Calculated properties

## aqueous conversion of [Ni(C10H13N2O8)]⁻ (octahedral, triplet, ligand bound by 2 amine N and 4 carboxyl O, protonated at carboxyl O) to [Ni(C10H13N2O8)(H2O)]⁻ (octahedral, triplet, ligand bound by 2 amine N and 3 carboxyl O, protonated at carboxyl O), balanced by liquid water; ligand, in any protonation state: ethylenediaminetetraacetate
ωB97M-V/SMD//B3LYP-D4 with 12 explicit outer waters and a learned potential's vibrations results
remark: not checked against measurements; unsure by about 10 kJ/mol
standard Gibbs energy change at 25 °C: 17.0 kJ/mol

## dissociation of adsorbed CH₃COH into adsorbed CH₃CO and H on Pt(111)
RPBE//rev-vdW-DF2 results
activation barrier from the adsorbed reactant: 0.22 eV

## Ti₅Si₃ (pentatitanium trisilicide) (P6₃/mcm), S bound to the Ti vacancy, energetically preferred Ti site, 5 Ti in the coordination shell of S
r²SCAN+rVV10 on rescaled r²SCAN geometries results
remark: not checked against measurements; includes the vacancy's move to another kind of site; a site further from the vacancy may bind it more
binding energy of interstitial S to the vacancy (positive if they attract, without zero-point energy): -0.56 eV
binding energy of interstitial S to the vacancy (positive if they attract, with zero-point energy from r2SCAN): -0.55 eV

## ring fragment cyclo[CH(Si)CHCHCHCH] adsorbed on the Si-terminated Mo₅Si₃(110) facet
r²SCAN+rVV10//rev-vdW-DF2 results
remark: the same calculation in rev-vdW-DF2 missed its lab check; some starts fell apart, so it may be short-lived
formation energy (against SiH4(g), CH4(g) and H2(g)): 5.44 eV

## alpha-alumina, Cr_Al center, charge +1, spin 1, about C1 symmetry, nucleus: Al with 6 O at 1.85 to 1.96 Å, 3.27 Å from the atom with the most spin
HSE results
remark: the isotropic part lacks core polarization
isotropic ²⁷Al hyperfine coupling a: 4.67 MHz
axial ²⁷Al hyperfine coupling b (A∥ = a + 2b): 0.85 MHz

## monoclinic hafnium oxide, Ca_Hf center, charge -1, spin 1/2, about C1 symmetry, nucleus: Ca with 7 O at 2.20 to 2.41 Å, part of the defect, 2.28 Å from the atom with the most spin
PBEsol on HSE06 geometries results
remark: this charge is never the stable one
quadrupole coupling eQVzz/h of ⁴³Ca: -1.37 MHz
net spin on the atom (in its Voronoi cell): -0.002 electrons

## hydrogen-terminated germanium (111) with one Ge-H bond per top-layer atom, etch step (*Ge)2Ge(OH)2 + HF(g) → (*Ge)GeF(OH)2 + *GeH (HF breaking the Ge-Ge back bond; once the site has reacted with 1 H2O), cell area 1.25 nm²
r²SCAN+rVV10 results
remark: this method missed its lab check on barriers; a higher saddle may lie on the way
activation barrier (from the adsorbed state): 1.75 eV
transition-state energy (relative to the separated reactants): 1.13 eV
reverse barrier: 1.26 eV

## dangling bond of O3≡Si• type near the SiO₂/Si₀.₅Ge₀.₅(001) interface (Si₀.₅Ge₀.₅ strained to Si), 3.6 Å into the amorphous SiO2 from interface 2, total charge 0, reaction: Si-H + NH3 → Si-NH2 + H2
RPBE + transition-state theory with a kT/h prefactor results
remark: one path at one site in one model; the products have a lower arrangement; not checked against measurements
log10 of the zero-point-corrected reverse rate per second (at 125 °C): -6.3
log10 of the zero-point-corrected reverse rate per second (at 400 °C): 1.8

## H₂S-covered zinc-blende ZnS(110) (one molecule per topmost Zn, degree of dissociation into SH and H equal to 1/3), band of the wag of SH2 bonded to Zn (mixed with the rock of SH2 bonded to Zn; the higher in wavenumber of 2 such; one mode per cell) at the reacting site before the step S-H* + SiMe3(NMe2) → S-SiMe3* + HNMe2, 1.2 nm² surface cell
r²SCAN+rVV10 results
harmonic wavenumber: 623 cm-1
harmonic wavenumber with D in place of H: 448 cm-1

## cleavage of hydrogen from surface-bound CHNH₂, with CHNH and H both staying adsorbed, on Ni₂Al₃(10-11) terminated by aluminum
optB88-vdW//rev-vdW-DF2 results
remark: not checked against measurements
reaction energy (each species adsorbed separately): -0.89 eV

## a-GaZnO (Ga:Zn = 1:2), O atom (neighbours Ga at 1.86 Å (which has 4 O), Ga at 1.94 Å (5 O), Zn at 2.10 Å (4 O)), quenched sample no. 6, free of defects, convolved with a 1 eV broadening function, energies calibrated on the observed peak of ZnO
r²SCAN with a full core hole results
remark: not checked against measurements; a learned potential made the glass
peak cross-section of the O K-edge absorption (1st of 2 peaks): 1.19 Mb
peak cross-section of the O K-edge absorption (2nd of 2 peaks): 0.86 Mb

## amorphous SiO₂ with a surface OH density of 4.1 nm⁻², reaction O-H* + O-Ti(C5Me5)(OMe)2* → (O)2Ti(C5Me5)(OMe)* + MeOH (later ligand exchange; following O-H* + Ti(C5Me5)(OMe)3 → O-Ti(C5Me5)(OMe)2* + MeOH; the grafted Ti is bonded to one O of the surface), cell area 1.45 nm²
r²SCAN+rVV10 results
remark: may be largely strain; one patch of a glass that a learned potential made
length of the new Ti-O bond in the product: 1.91 Å

## O vacancy in amorphous In–Ga–Sn–O with a cation ratio In:Ga:Sn of 4:1:1, site average, EF at the conduction-band edge, referenced to ½O₂
r²SCAN results
remark: a learned potential made the glass; not checked against measurements; some of its traps are shallow in r2SCAN, and may ionise in a larger cell
formation energy (charge 0): 3.58 eV

## 4H-SiC (P63mc), Mg on Si's site next to interstitial C, on the quasi-cubic site of Si, net spin 1 μB at charge -1 and 0 μB at charge -2
r²SCAN results
remark: from an extrapolated curve; such barriers missed their lab check, and real ones can be far lower
classical capture barrier from the configuration-coordinate curves (hole capture at charge -2): 2.20 eV

## MgO (magnesium oxide) (Fm-3m), Tc_Mg center, charge +1, spin 1, about D4h symmetry, nucleus: Mg with 6 O at 2.07 to 2.14 Å, 3.02 Å from the atom with the most spin, mean of 8 alike
r²SCAN on HSE06 geometries results
remark: the isotropic part lacks core polarization
isotropic ²⁵Mg hyperfine coupling a: -0.62 MHz
axial ²⁵Mg hyperfine coupling b (A∥ = a + 2b): -0.15 MHz

## Ta₂C (tantalum hemicarbide) (P-3m1), Zr_Ta center, element-rich limits at μi = μi(pure element) or where a vacancy formation energy reaches zero, other compounds neglected
r²SCAN results
remark: not checked against measurements
solution energy (Ta-rich, Zr from bulk Zr): 0.16 eV
solution energy (C-rich, Zr from bulk Zr): -0.94 eV

## reactant complex of the gas-phase insertion Al(CH3CH(CH3)O)(CH3)2 + GeH2 → Al(CH3CH(CH3)O)(GeH2CH3)(CH3), multiplicity: singlet
ωB97M-V//ωB97X-D3(BJ) results
remark: not checked against measurements
enthalpy at 298 K relative to the separated reactants: -144.8 kJ/mol

## ZrO₂ (polar orthorhombic, No. 29) doped with Ca and Ta on 6.25% and 12.5% of the cation sites respectively, relaxed lattice parameters and positions (zero stress), one Zr₂₆Ta₄Ca₂O₆₄ SQS, no configurational averaging
r²SCAN results
remark: not checked against measurements
mean optical permittivity: 5.03

## RuAl (Pm-3m), Ca migration by the vacancy mechanism, on Ru's site, paired with a vacancy of Ru
PBEsol on r²SCAN geometries results
remark: not checked against measurements
solute-vacancy binding energy (positive if they attract): 0.36 eV

## substitutional As on the Se site in freestanding 1T-HfSe₂ monolayer
r²SCAN+rVV10 with spin–orbit coupling results
remark: such values missed their lab check
transition level above valence band (+1/-1): -0.19 eV
transition level below conduction band (+1/-1): 0.98 eV
transition level relative to the vacuum level (+1/-1): -5.91 eV

## Cu3Al (Pmmn), free-standing 0.42 nm thick (100) film, with the a axis shorter than b, 2 atomic layers
PBEsol on rescaled r²SCAN geometries results
remark: this method missed its lab check on elements' work functions
work function: 4.75 eV

## the reaction Co(Me-amd)2* → Co(Me-amd)* + Me-amd* on Si-terminated CoSi2(111) precovered with 8.1 Cl per nm², 1.49 nm² cell, Me-amd: N,N'-dimethylacetamidinate
RPBE//rev-vdW-DF2 results
remark: the surface itself rearranges; includes a transfer of charge that depends on the cell, and is probably overstated; the layer rearranges into a higher form than its reference, and a lower one may exist; only an estimate, as no saddle converged
activation barrier from the adsorbed reactant: 4.64 eV

## β-ZrF4(100), reaction Zr(CH3COO)2* + 2 F* → Zr vacancy + ZrF2(CH3COO)2(g) at a top Zr atom (originally bonded to 6 F), 1.54 nm² cell
ωB97M-V//r²SCAN+rVV10 results
remark: not checked against measurements
desorption energy of the etch product: 4.84 eV

## atomic I adsorbed on Si-terminated tetragonal WSi2(112) precovered with 8.0 Cl per nm², 1.24 nm² cell
rev-vdW-DF2 results
remark: the surface itself rearranges; the layer rearranges into a higher form than its reference, and a lower one may exist; the layer has a lower arrangement that the search missed; may include a further rebuilding of the surface
net Bader charge on the adsorbate: -0.27 e
work function change on adsorption: -0.19 eV
highest harmonic wavenumber of the adsorbate: 139 cm-1

## shorted FeCAP made of (001)-oriented Pca21 Hf₀.₅Zr₀.₅O₂ and (100)-oriented, oxygen-terminated RuO₂ electrodes, 8 cation planes thick, ordered alloy, rutile RuO2 strained to fit the film, abrupt single-domain model, polarization counted from cubic fluorite, with 1/2 H added for each outermost cation at its top interface, polarized toward the top interface
TASK on r²SCAN+rVV10 geometries results
remark: not checked against measurements; an electrode reconstructed; sensitive to spin; sensitive to spin in the reference capacitor; the reference film became distorted at an interface
shift of the top interface's electron barrier from the stoichiometric interface's: 0.09 eV

## HfSiO₄ (hafnium silicate) (I4₁/amd), Auᵢ center, minimum-energy geometry along the jump path
GGA-PBEsol results
remark: not checked against measurements
relaxation volume (charge +1, Fermi level at the valence band top): 13.3 Å³
relaxation volume (charge +1, Fermi level at the conduction band bottom): 17.0 Å³

## a-InGaZnO (In:Ga:Zn = 2:1:2), Ga atom (bonded to 4 O; 2.68 Å from the defect) at interstitial H (charge +1; as a hydroxyl; nearest metals Zn at 2.4 Å, Zn at 2.4 Å, In at 2.5 Å, In at 2.6 Å and Ga at 2.7 Å)
r²SCAN results
remark: such values missed their lab check; a learned potential made the glass
quadrupole coupling C_Q of ⁷¹Ga: 21.9 MHz
field-gradient asymmetry η: 0.40

## dissociation of adsorbed N₂H₄ into adsorbed NH₂NH and H on Rh(100)
rev-vdW-DF2 results
remark: not checked against measurements
reaction energy (each species adsorbed separately): -0.39 eV

## gaseous HfCl(NMe2), name: chloro(dimethylamido)hafnium
binary-encounter-Bethe (BEB) theory on G0W0 levels//ωB97X-D3(BJ) results
remark: not checked against measurements; the spin-orbit correction may lower a closed shell slightly too much
electron-impact ionization rate coefficient (Maxwellian electrons, kT = 2 eV): 1.9e-15 m³/s
electron-impact ionization rate coefficient (Maxwellian electrons, kT = 3 eV): 9e-15 m³/s
electron-impact ionization rate coefficient (Maxwellian electrons, kT = 5 eV): 3.9e-14 m³/s
electron-impact ionization rate coefficient (Maxwellian electrons, kT = 10 eV): 1.5e-13 m³/s

## beta-silicon nitride, Oᵢ-Oᵢ pair, spin magnetic moments of 0 and 1 μB in charge states 0 and -1, respectively, metastable in charge state -1
HSE results
remark: a lower electronic state was found; other motions may carry the capture; such barriers missed their lab check, and real ones can be far lower
Marcus capture barrier (electron capture at charge 0): 0.95 eV

## a-GaZnO (Ga:Zn = 1:5), Ga atom (bonded to 4 O; 3.50 Å from the defect) at interstitial H (charge -1; as H on metal; nearest metals Zn at 1.6 Å, Zn at 1.8 Å, Zn at 3.1 Å, Zn at 3.2 Å and Ga at 3.3 Å)
r²SCAN results
remark: such values missed their lab check; a learned potential made the glass; usually not the lowest form at this charge
quadrupole coupling C_Q of ⁷¹Ga: -10.0 MHz
field-gradient asymmetry η: 0.23

## aqueous conversion of [Mg(C5H7O2)(OH)(H2O)3] (octahedral, singlet, ligand bound by 2 carbonyl O) to [Mg(C5H7O2)(OH)(H2O)] (tetrahedral, singlet, ligand bound by 2 carbonyl O), balanced by liquid water; ligand, in any protonation state: acetylacetonate
LC-ωPBE-D3(BJ)/SMD//B3LYP-D4 with no outer waters results
remark: not checked against measurements
standard Gibbs energy change at 25 °C: 6.9 kJ/mol